DFT results

crystal, symmetry, case, method, remark, result
the reactant complex of the gas-phase ligand exchange CoCl2 + Zn(C2H5)2 → Co(C2H5)Cl + Zn(C2H5)Cl, -, quartet, ωB97X-D3(BJ), -, "entropy difference ΔS vs. free reactants (298 K, 1 bar) -151.2 J/(mol K); d(Co–C) of the additional bond between the reactants 2.50 Å; bond order (Mayer) of the additional Co···C bonding interaction between the reactants 0.23; Hirshfeld charge of the first reactant fragment -0.05 e; net spin population (α − β) on the first reactant moiety 2.93"
β-ZrF4(100), -, "reaction Zr* + 4 F* + CH3COOH(g) → Zr vacancy + ZrF3(CH3COO)(g) + HF(g) at a top Zr atom (originally bonded to 6 F), 1.54 nm² cell", r²SCAN+rVV10, this method missed its lab check on which materials etch, overall reaction energy per atom removed 3.54 eV
Au_Ru in a-Ru70Ta30, -, arithmetic mean over sites, DFT-r2SCAN, not checked against measurements; a learned potential made the glass; only 2 sites gave a value; sites were chosen for an easy hop of the host's atom, binding energy to a neighboring Ru vacancy (positive = attractive) 0.28 eV; hopping barrier to a neighbouring vacant Ru site 0.20 eV
anatase TiO2, I41/amd, "nearest-neighbor Y_{Ti}–Y_{Ti} pair, charge -1, spin 1/2, about C1 symmetry, nucleus: O with 3 Ti at 1.91 to 2.01 Å, 2.59 Å from the atom with the most spin", r²SCAN on HSE06 geometries, -, ¹⁷O quadrupolar coupling constant CQ 1.17 MHz; spin density integrated over the atom's Voronoi cell 0.061 electrons
bare (111)-oriented copper surface, -, "Br atom (bonded to 3 Cu of the surface) of reacted SiH2Br2 (split into BrH2Si (on Cu) and Br (on Cu)), adsorbed at an areal density of 1.14/nm²", RPBE ΔSCF on r²SCAN+rVV10 geometries, "its lab check passed, but had no case like this; other products may be lower", "binding energy of the Br 3d5/2 photoemission line (zero at the Fermi level, calibrated using one measured line) 68.82 eV"
outward diffusion of S at the Al/Ru-terminated RuAl(110) surface, -, "1.3 S atoms/nm², from its most stable site 2.15 to 4.3 Å deep to that up to 2.15 Å deep", r²SCAN+rVV10 on rescaled rev-vdW-DF2 geometries, "not checked against measurements; the slab may have a lower magnetic state; metastable, as a structure with a displaced host atom lies lower; the saddle leads to a state with a displaced host atom; not the effective barrier, as the route passes a lower minimum that would trap the atom", "energy of the saddle point relative to the starting site, without zero-point energy 0.80 eV"
monoclinic HfO2(001) film with Ti3AlC(001) top and bottom electrodes, -, O atom (bonded to 3 Hf at 2.06 to 2.36 Å and 1 Ti at 2.26 Å; 3.9 Å from the defect's centre; 3.1 Å into the monoclinic HfO2(001) from the electrode's outer plane) at Cl on C's site (0.8 Å into the electrode from the electrode's outer plane) in a stack, LAK ΔSCF on r²SCAN geometries, atoms' shifts narrowly missed their lab check; one small model of the interface; includes a wider rearrangement of the stack; the stack's own moments are left out; the oxide's binding energies are probably too high, "O 1s CEBE (zero at EF, scale calibrated to one measured line) 531.58 eV"
BN, F-43m, "Sc on B's site, charge 0", DFT-r2SCAN, -, N Bader charge averaged over 4 atoms located 1.9 Å from the center of the defect -2.11 e; B Bader charge averaged over 11 atoms located 2.6 Å from the center of the defect 2.19 e; N Bader charge averaged over 4 atoms located 3.0 Å from the center of the defect -2.19 e; Bader partial charge q on one boron atom lying 5.1 Å from the defect center 2.20 e
MgZnO2 in space group Pmc2₁ doped to 1.3×10²¹ cm⁻³ with Ga on the Mg sublattice (6.25% of sites), -, "ordered alloy, neutral dopants in a periodic supercell, undoped r2SCAN lattice parameters, without SOC", DFT-r2SCAN, not checked against measurements, "doped-to-undoped band velocity ratio at the Fermi surface, corrected for supercell band folding 0.99; Bloch spectral weight of the unfolded band at the Fermi level EF 94 %; fraction of the band's weight on gallium at the Fermi surface 4.5 %; contribution of the replaced host atom to the band at the Fermi surface before doping 0.6 %"
m-ZrO2, -, "nearest-neighbor Nb_{Zr}–N_{O} pair, charge +1, spin 1/2, on the O site with 3 Zr at a mean 2.09 Å, about C1 symmetry, nucleus: O with 1 Nb at 1.91 Å and 2 Zr at 2.18 to 2.26 Å, 2.66 Å from the atom with the most spin", DFT-HSE06, this charge is never the stable one, "¹⁷O Fermi contact term -15.1 MHz; axial component of the ¹⁷O hyperfine tensor, (A∥ − A_iso)/2 -11.0 MHz; spin density integrated over the atom's Voronoi cell 0.066 electrons; net s-electron spin within the atom's projector augmented-wave sphere 0.002 electrons; local p-channel spin population (PAW-sphere projection) 0.057 electrons"
ferroelectric LiTaO3, -, Sn_{Ta} defect, DFT-r2SCAN, this charge state isn't settled, "Q_Bader(Sn), q = +3 2.58 e"
perovskite-type BaTiO3 containing 4 K on Ba sites and 4 Ta on Ti sites per 8 formula units, -, "unstressed Cc phase, one quasi-random configuration, a ≤ b ≤ c in the pseudocubic frame", PBEsol on r²SCAN+rVV10 geometries, not checked against measurements, average titanium Born charge along a 6.50 e; average Z*bb(Ti) 6.21 e; Born effective charge along c averaged over all Ti ions 6.21 e; average tantalum Born charge along a 8.25 e; average Z*bb(Ta) 8.04 e; Born effective charge along c averaged over all Ta ions 8.04 e
reactant complex of the gas-phase insertion Pt(CH3)2(cod) + SiHCl → Pt(SiHClCH3)(CH3)(cod), -, "singlet; cod: 1,5-cyclooctadiene", ωB97M-V//ωB97X-D3(BJ), not checked against measurements, enthalpy at 298 K with respect to the infinitely separated reactants -81.3 kJ/mol
In2O3 with an amorphous structure, -, "O atom (bonded to 4 In; 2.70 Å from the defect) at interstitial H (charge -1; as H on metal; nearest metals In at 1.9 Å, In at 2.1 Å, In at 2.9 Å, In at 3.3 Å and In at 3.4 Å)", DFT-r2SCAN, "not checked against measurements; a learned potential made the glass; usually not the lowest form at this charge; without the cell's charged background, about 0.2 eV higher per unit of positive charge; with the core hole its sign may differ", initial-state contribution to the O 1s binding energy shift from the average over O atoms in the defect-free film -0.14 eV; initial-state oxygen 1s core-electron binding energy minus that of the same atom without the defect -0.13 eV
wurtzite AlN, -, "nearest-neighbor H_{i}–Be_{Al} pair, charge-state-specific ground-state geometry", DFT-HSE06, the pair may not be bound; not checked against measurements, "lowest principal value of the force dipole tensor at defect charge q = -2, Fermi level at the top of the valence band (positive when it dilates the crystal) -8.0 eV; intermediate principal value of the elastic dipole tensor (positive = expansive) for charge state -2, Fermi level at the VBM 6.2 eV; most positive principal value of the elastic dipole tensor for charge state -2, Fermi level pinned at the VBM (positive for an expansive defect) 6.6 eV"
alpha-Al2O3, -, "H_{O} defect, q = -2, S = 1/2, H displaced into an interstitial-vacancy-like configuration, defect density 1e20 cm⁻³, without electron-phonon scattering, isotropic average", PBEsol (partly with r²SCAN force constants) + T-matrix and Boltzmann transport, the same calculation in r2SCAN missed its lab check on dopants that give free carriers; the defect's scattering is probably a little low; leaves out scattering by the defect's spin or reorientation, κ_lat at 300 K with boundary scattering (L = 20 nm) 9.63 W/(m·K); κ_lat at 300 K with boundary scattering (L = 100 nm) 13.9 W/(m·K); κ_lat at 300 K with boundary scattering (L = 1000 nm) 19.0 W/(m·K)